Calculated properties

| crystal | space group | case | theory | remark | result |
|---|---|---|---|---|---|
| bare Co(0001) surface | - | ordered monolayer of the thiol C11H24OS (R-SH → RS* + ½ H2, R = 11-hydroxyundecyl), 5.44 molecules per nm², 2 per cell | BEEF-vdW on rev-vdW-DF2 geometries | not checked against measurements | SAM formation energy per molecule vs the unfunctionalized surface and gas-phase precursor (negative if exothermic) -1.94 eV; bare-substrate work function 5.14 eV |
| quartz (silica) | P3_221, No. 154 | interstitial H atom neighboring an interstitial F atom (H_{i}–F_{i}), charge -1, spin 1/2, about C1 symmetry, nucleus: O with 2 Si at 1.61 Å, 2.31 Å from the atom with the most spin | HSE06 | this charge is never the stable one | ¹⁷O A-tensor eigenvalue of smallest magnitude -25.3 MHz; intermediate-magnitude principal value of the ¹⁷O hyperfine tensor -25.4 MHz; ¹⁷O principal hyperfine coupling constant (largest in magnitude) -38.8 MHz; core-polarization contribution to the ¹⁷O isotropic hyperfine coupling constant 2.89 MHz |
| amorphous SiOC (9 at.% C, no H, modeled as Si42C10O64) | - | reaction Si-O + HF → Si-F + H-O of one molecule with one Si-O bond, at one 1.6 Å bond picked as typical, with the attacked Si bonded to 3 O and 1 C, and the leaving O to 2 Si at an angle of 131° to the bond | r²SCAN+rVV10 | the glass is a bond-switching model; the attacked bond doesn't fully break | zero-point energy correction to the reaction energy (relative to the free gas and the empty glass) 0.12 eV |
| pristine monoclinic ZrO2(-111) | - | ligand transfer O* + SO2Cl2 → O-SO2Cl* + Cl*, which hands Cl to a top Zr atom (originally bonded to 6 O), 1.33 nm² cell | r²SCAN+rVV10 | - | Cl-Zr separation at the saddle point (bond formed in the reaction) 2.94 Å; S-O separation at the saddle point (bond formed in the reaction) 2.26 Å; S-Cl separation at the saddle point (bond broken in the reaction) 2.12 Å; lower bound on the imaginary frequency of the transition state 147 cm⁻¹ |
| amorphous Ta2O5 surface with an OH density of 4.7 nm⁻² | - | tris(acetylacetonato)ruthenium adsorbed, 1.27 nm² cell | r²SCAN+rVV10 | crowded by its periodic images; one patch of a glass that a learned potential made; the slab has a lower form | shortest oxygen–hydrogen distance, from the molecule to the surface 1.71 Å; maximum fractional increase in the molecule's Ru-O bond length upon adsorption 3 %; Bader net charge of the adsorbate 0.08 e |
| O vacancy decorated with 2 F atoms near the amorphous SiO2/amorphous InGaZnO4 interface | - | 0.8 Å into the amorphous InGaZnO4 from interface 1 | TASK | one site in one model; shallow levels aren't counted; includes a wider rearrangement of the stack | equilibrium charge state for E_F = E_VBM of a-InGaZnO4 2 e; stable charge state at the CBM of amorphous InGaZnO4 0.00 e |
| C-doped Σ7 (321)[-111] symmetric tilt grain boundary in fcc Rh | - | one solute atom per 0.81 nm² | RPBE | the same calculation in r2SCAN missed its lab check | impurity segregation energy at the preferred site with respect to an interstitial position in bulk Rh (negative = exothermic) -0.36 eV |
| gas-phase dissociative ionization e⁻ + HfPh(OMe)3 → HfPh(OMe)2 + OCH3⁺ (rearranged) + 2 e⁻ | - | - | r²SCAN-D4//ωB97X-D3(BJ) | not checked against measurements | thermochemical threshold E_th(0 K) 12.56 eV |